Calculated properties

formula  space group  system  functional  E_form (E_F at midgap) [eV]
antiperovskite Ca3BiN  Pm-3m  Ca vacancy, in the growth that favours it most  r2SCAN with HSE06 band edges  1.31
monoclinic Cs5BiMo4O16  C2/c  F_O, 8f (0.2, 0.44, 0.49), growth conditions giving the lowest defect formation energy  r2SCAN with HSE06 band edges  0.19